N_O defect in amorphous InGaZnO$_{4}$, at an O site originally bonded to Ga at 1.93 Å, Zn at 1.95 Å, Ga at 1.97 Å by HISS (remark: a learned potential made the glass; not checked against measurements, and a related check on crystals missed; one site in one model; includes a lasting rearrangement of the glass) → transition level below conduction band (+1/-1) 0.98 eV, transition level above valence band (+1/-1) 2.58 eV
O vacancy occupied by a single H atom in amorphous In-Ga-Zn-O (In:Ga:Zn = 10:1:1), mean over sites by DFT-HSE06 (remark: a learned potential made the glass; not checked against measurements; the RPA puts such levels lower in energy; leaves out sites that trap nothing, so probably too deep for the whole film; some of its traps are shallow in r2SCAN, and may ionise in a larger cell) → transition level below conduction band (+1/-1) -1.07 eV, transition level below conduction band (+1/-1, after any downhill hop at each charge) -1.27 eV
oxygen interstitial (O_i) in amorphous In-Ga oxide with In:Ga = 1:5, at a site where it rests at charge 0 as a peroxide ion, with O bonded to Ga at 1.88 Å, In at 2.13 Å, and O bonded to Ga at 1.86 Å by DFT-HSE06 (remark: a learned potential made the glass; not checked against measurements, and a related check on crystals missed; the RPA puts such levels lower in energy; one site in one model; includes a lasting rearrangement of the glass) → transition level below conduction band (0/-2) 1.31 eV
hydrogen interstitial (H_i) in amorphous In-Ga oxide with In:Ga = 2:1, 180-atom sample no. 8 by DFT-HSE06 (remark: a learned potential made the glass; not checked against measurements; the RPA puts such levels lower in energy) → transition level below conduction band (+1/-1, between each charge's most stable site, counting only the hydride at -1) -1.27 eV, transition level below conduction band (+1/-1, between each charge's most stable site) -0.89 eV
F_O in amorphous In-Ga-Zn-O (In:Ga:Zn = 4:2:3), at an O site originally bonded to In at 2.09 Å, In at 2.19 Å, In at 2.24 Å, In at 2.28 Å by DFT-HSE06 (remark: a learned potential made the glass; not checked against measurements; one site in one model) → transition level below conduction band (+1/-1) -0.73 eV
interstitial O$_{2}$ molecule in 1:1:2 amorphous In-Ga-Zn oxide (ratio In:Ga:Zn), at a site beside a void where it rests at charge 0 as a triplet O2 molecule, with O bonded to no metal, and O bonded to no metal by HISS (remark: a learned potential made the glass; not checked against measurements, and a related check on crystals missed; one site in one model) → transition level below conduction band (0/-2) 0.70 eV, transition level below conduction band (0/-1) 0.99 eV, transition level below conduction band (-1/-2) 0.40 eV
interstitial O$_{2}$ molecule in 4:1:1 amorphous In-Ga-Zn oxide (ratio In:Ga:Zn), at a site beside a void where it rests at charge 0 as a triplet O2 molecule, with O bonded to Zn at 2.33 Å, and O bonded to no metal by HSE06 (relaxed in HSE06) (remark: a learned potential made the glass; not checked against measurements, and a related check on crystals missed; one site in one model) → transition level below conduction band (0/-2) 0.40 eV, transition level below conduction band (0/-1) 0.33 eV, transition level below conduction band (-1/-2) 0.47 eV
Cl_O in amorphous In-Ga-Zn-O (In:Ga:Zn = 2:3:1), at an O site originally bonded to Ga at 1.86 Å, Zn at 2.05 Å, In at 2.10 Å, In at 2.30 Å by HISS (remark: a learned potential made the glass; not checked against measurements; one site in one model; the ion has left its site, so it's more like an interstitial near a neutral vacancy) → transition level below conduction band (+1/-1) -0.26 eV
N on O's site in amorphous In-Ga-Zn oxide (In:Ga:Zn = 3:1:2), at an O site originally bonded to Ga at 1.85 Å, Zn at 2.02 Å, Zn at 2.05 Å, In at 2.11 Å by DFT-HSE06 (remark: a learned potential made the glass; not checked against measurements, and a related check on crystals missed; a single hole may be bound too weakly; one site in one model) → transition level below conduction band (0/-1) 0.74 eV, transition level above valence band (0/-1) 1.41 eV
N_O defect in amorphous In$_{2}$O$_{3}$, at an O site originally bonded to In at 2.09 Å, In at 2.10 Å, In at 2.17 Å by DFT-HSE06 (remark: a learned potential made the glass; not checked against measurements, and a related check on crystals missed; a single hole may be bound too weakly; one site in one model) → transition level below conduction band (+1/0) 1.04 eV, transition level below conduction band (0/-1) -0.34 eV, transition level above valence band (+1/0) 0.88 eV, transition level above valence band (0/-1) 2.26 eV
peroxy linkage formed by self-trapped holes (charge state +2) in an amorphous oxide of In and Zn in the atomic ratio 1:3, on atoms within a few Å of an O site at the top of the valence band, originally bonded to Zn at 1.93 Å, Zn at 2.03 Å, In at 2.09 Å by DD-PBE0 (remark: a learned potential made the glass; not checked against measurements, and a related check on crystals missed; one site in one model) → transition level below conduction band (+2/0) 1.10 eV, transition level above valence band (+2/0) 1.54 eV
F_O in amorphous In-Ga-Zn-O (In:Ga:Zn = 1:3:2), mean over sites by DFT-HSE06 (remark: a learned potential made the glass; not checked against measurements; some of its traps are shallow in r2SCAN, and may ionise in a larger cell) → transition level below conduction band (+1/-1) -0.32 eV
interstitial oxygen in amorphous indium gallium zinc oxide (In:Ga:Zn = 5:1:3), at a site where it rests at charge 0 as a peroxide ion, with O bonded to Ga at 1.87 Å, In at 2.20 Å, and O bonded to Zn at 1.98 Å, Zn at 2.07 Å by DD-PBE0 (remark: a learned potential made the glass; not checked against measurements, and a related check on crystals missed; a single hole may be bound too weakly; one site in one model) → transition level below conduction band (0/-1) 0.55 eV, transition level below conduction band (-1/-2) 1.12 eV, transition level above valence band (0/-1) 2.33 eV, transition level above valence band (-1/-2) 1.75 eV
N_O in amorphous In-Ga-Zn-O (In:Ga:Zn = 1:2:1), at an O site originally bonded to Zn at 1.93 Å, Zn at 1.94 Å, Zn at 2.01 Å, Ga at 2.02 Å by HISS (remark: a learned potential made the glass; not checked against measurements, and a related check on crystals missed; one site in one model) → transition level below conduction band (+1/-1) 1.39 eV, transition level above valence band (+1/-1) 2.11 eV
hydrogen interstitial (H_i) in amorphous In-Ga oxide with In:Ga = 3:1, 180-atom sample no. 2 by DFT-r2SCAN (remark: a learned potential made the glass; not checked against measurements; the RPA puts such levels lower in energy; the trap may ionise in a larger cell) → transition level below conduction band (+1/-1, between each charge's most stable site) -1.09 eV
an O vacancy holding one H in amorphous Ga-Zn oxide (Ga:Zn = 2:1), mean over sites by HSE06 (relaxed in HSE06) (remark: a learned potential made the glass; not checked against measurements; the RPA puts such levels lower in energy; some of its traps are shallow in r2SCAN, and may ionise in a larger cell) → transition level below conduction band (+1/-1) -0.19 eV, transition level below conduction band (+1/-1, after any downhill hop at each charge) -0.25 eV
O-vacancy defect in a-In-Ga-Zn-O of metal composition In:Ga:Zn = 3:2:1 (atomic), 174-atom sample no. 5 by DFT-HSE06 (remark: a learned potential made the glass; not checked against measurements; the RPA puts such levels lower in energy) → transition level below conduction band (+2/0, between each charge's most stable site) -0.08 eV
oxygen interstitial (O_i) in amorphous In-Zn oxide with In:Zn = 2:1, at a site where it rests at charge 0 as a peroxide ion, with O bonded to In at 2.20 Å, In at 2.26 Å, and O bonded to In at 2.18 Å, In at 2.26 Å, In at 2.31 Å by DFT-HSE06 (remark: a learned potential made the glass; not checked against measurements, and a related check on crystals missed; a single hole may be bound too weakly; one site in one model) → transition level below conduction band (0/-1) 0.12 eV, transition level below conduction band (-1/-2) 0.51 eV, transition level above valence band (0/-1) 1.69 eV, transition level above valence band (-1/-2) 1.30 eV
N_O in amorphous In-Ga-Zn-O (In:Ga:Zn = 3:1:1), at an O site originally bonded to In at 2.06 Å, In at 2.06 Å, In at 2.17 Å by DD-PBE0 (remark: a learned potential made the glass; not checked against measurements, and a related check on crystals missed; one site in one model) → transition level below conduction band (+1/-1) 0.86 eV, transition level above valence band (+1/-1) 2.14 eV
amorphous indium zinc oxide (1:1 In:Zn) with one O replaced by N, at an O site originally bonded to Zn at 1.86 Å, Zn at 1.88 Å, In at 2.07 Å by DFT-r2SCAN (remark: a learned potential made the glass; not checked against measurements, and a related check on crystals missed; a single hole may be bound too weakly; one site in one model) → transition level below conduction band (+1/0) 0.79 eV, transition level below conduction band (0/-1) -0.13 eV, transition level above valence band (+1/0) 0.00 eV, transition level above valence band (0/-1) 0.92 eV
self-trapped holes (a peroxide at charge +2) in amorphous In-Zn oxide (In:Zn = 1:2), on atoms within a few Å of an O site at the top of the valence band, originally bonded to Zn at 1.89 Å, Zn at 2.00 Å, In at 2.17 Å, In at 2.51 Å by DFT-HSE06 (remark: a learned potential made the glass; not checked against measurements, and a related check on crystals missed; one site in one model; includes a lasting rearrangement of the glass) → transition level below conduction band (+2/0) 1.40 eV, transition level above valence band (+2/0) 0.61 eV
amorphous indium zinc oxide (1:5 In:Zn) with one O replaced by F, at an O site originally bonded to Zn at 1.90 Å, Zn at 1.91 Å, Zn at 1.92 Å, In at 2.30 Å by DFT-r2SCAN (remark: a learned potential made the glass; not checked against measurements; one site in one model; may include the glass's own relaxation; the ion has left its site, so it's more like an interstitial near a neutral vacancy; in a larger cell the conduction band may take its electrons) → transition level below conduction band (+1/-1) -0.68 eV
F_O in amorphous In-Ga-Zn-O (In:Ga:Zn = 5:1:6), at an O site originally bonded to In at 1.99 Å, In at 2.19 Å, In at 2.20 Å, In at 2.24 Å by HSE06 (relaxed in HSE06) (remark: a learned potential made the glass; not checked against measurements; one site in one model) → transition level below conduction band (+1/-1) -0.47 eV
amorphous indium gallium oxide (1:2 In:Ga) with one O replaced by F, at an O site originally bonded to Ga at 1.87 Å, Ga at 1.88 Å, Ga at 2.04 Å by DFT-r2SCAN (remark: a learned potential made the glass; not checked against measurements; one site in one model) → transition level below conduction band (+1/-1) -0.86 eV
Cl on N's site in free-standing monolayer h-BN by r2SCAN+rVV10 (remark: the conduction band edge is a weakly bound state; such values missed their lab check) → transition level below conduction band (+2/+1) 5.96 eV, transition level below conduction band (+1/0) 5.47 eV, transition level below conduction band (0/-1) 0.42 eV
N on O's site in amorphous In-Zn oxide (In:Zn = 5:1), at an O site originally bonded to Zn at 1.90 Å, In at 2.09 Å, In at 2.22 Å by HSE06 (relaxed in HSE06) (remark: a learned potential made the glass; not checked against measurements, and a related check on crystals missed; one site in one model) → transition level below conduction band (+1/0) -0.15 eV, transition level below conduction band (0/-1) -0.31 eV, transition level above valence band (+1/-1) 2.35 eV, transition level above valence band (+1/0) 2.27 eV, transition level above valence band (0/-1) 2.43 eV
V_O in a-Ga-Zn-O (Ga:Zn = 1:2), mean over sites by DFT-HSE06 (remark: a learned potential made the glass; not checked against measurements; the RPA puts such levels lower in energy) → transition level below conduction band (+2/0) 0.27 eV, transition level below conduction band (+2/0, after any downhill hop at each charge) 0.16 eV, transition level below conduction band (+2/0, with both charges kept at one site) 0.43 eV
interstitial O in amorphous Ga-Zn oxide (Ga:Zn = 5:1), at a site where it rests at charge 0 as a peroxide ion, with O bonded to Ga at 1.94 Å, Ga at 2.03 Å, and O bonded to Ga at 1.91 Å, Ga at 2.08 Å by HSE06 (relaxed in HSE06) (remark: a learned potential made the glass; not checked against measurements, and a related check on crystals missed; one site in one model; a lower form of another sort isn't counted) → transition level below conduction band (0/-1) 1.35 eV, transition level below conduction band (-1/-2) 2.30 eV, transition level above valence band (0/-1) 1.99 eV, transition level above valence band (-1/-2) 1.05 eV
hydrogen interstitial (H_i) in amorphous In-Ga oxide with In:Ga = 1:1, 180-atom sample no. 1 by DFT-HSE06 (remark: a learned potential made the glass; not checked against measurements; the RPA puts such levels lower in energy) → transition level below conduction band (+1/-1, between each charge's most stable site, counting only the hydride at -1) -1.01 eV, transition level below conduction band (+1/-1, between each charge's most stable site) -0.75 eV
amorphous gallium zinc oxide (1:5 Ga:Zn) with one O replaced by Cl, at an O site originally bonded to Zn at 1.90 Å, Zn at 1.95 Å, Zn at 1.99 Å, Zn at 2.06 Å by HISS (remark: a learned potential made the glass; not checked against measurements; one site in one model; includes a lasting rearrangement of the glass) → transition level below conduction band (+1/-1) -0.28 eV
self-trapped holes (a peroxide at charge +2) in amorphous Ga-Zn oxide (Ga:Zn = 1:1), on atoms within a few Å of an O site at the top of the valence band, originally bonded to Zn at 1.84 Å, Zn at 1.85 Å, Zn at 1.94 Å by DD-PBE0 (remark: a learned potential made the glass; not checked against measurements, and a related check on crystals missed; one site in one model) → transition level below conduction band (+2/0) 2.99 eV, transition level above valence band (+2/0) 1.20 eV
N_O in amorphous In-Ga-Zn-O (In:Ga:Zn = 2:1:3), at an O site originally bonded to In at 2.19 Å, In at 2.22 Å, In at 2.23 Å, In at 2.25 Å by DD-PBE0 (remark: a learned potential made the glass; not checked against measurements, and a related check on crystals missed; one site in one model) → transition level below conduction band (+1/-1) 1.10 eV, transition level above valence band (+1/-1) 2.10 eV